DFT results

LDA run on GeBi2Te4, ultrathin sheet, bilayer, one layer rotated by 180°, Te directly above Bi (remark: doubtful: the gap is so narrow that the bands may be crossed or inverted) finished: calculated minimum direct band gap = 0.054 eV
LDA+SOC run on ScSbSe2Te, sheet, two layers, parallel, Te over a deeper Se (remark: doubtful) finished: work function Φ = 4.16 eV
GGA-PBEsol run on ordered Hf0.25Zr0.25Ti0.5Ge (#10), 2/2 superlattice finished: average distance d_avg from Zr to the 12 nearest atoms = 2.918 Å, average distance d_avg from Hf to the 12 nearest atoms = 2.911 Å
SCAN run on CsInCl3 (#225) finished: mean atomic volume = 33.1 Å3/atom
LDA run on CaPbSn2F4I4 (#99), 1/1 superlattice (remark: doubtful: it includes the strain energy of another functional's geometry) finished: formation energy = -2.01 eV per atom
GGA-PBEsol run on ThSiTe (#139) finished: mean atomic volume = 25.7 Å3/atom
PBE+D3(BJ) run on GaSe, ultrathin sheet, bilayer, one layer rotated by 180°, Se directly above Ga finished: interlayer binding energy of the bilayer = 0.290 J/m²
r²SCAN run on PdNiTe2Se2 (#10), 1/1 superlattice finished: DOS near E_F (about ±0.4 eV) = 0.446 states/eV per atom
PET-OMat-S (machine-learned potential) run on SrLaPd4Ge4 (P4/mmm), 1 + 1 superlattice finished: bulk elastic modulus = 84 GPa
r2SCAN+D3(BJ) run on SnSTe, ultrathin sheet, bilayer, parallel stacking, Te over S finished: DOS near E_F (about ±0.2 eV) = 0.292 states/eV per atom, interlayer binding energy of the bilayer = 0.193 J/m²
LDA+U run on CsVBr3 (P63/mmc) (remark: not the ground state) finished: net magnetization = 0.60 μB/atom
HSEsol run on PtSe2, ultrathin sheet, two monolayers stacked with a 180° twist, selenium above deeper-lying selenium (remark: doubtful) finished: ionisation energy = 5.44 eV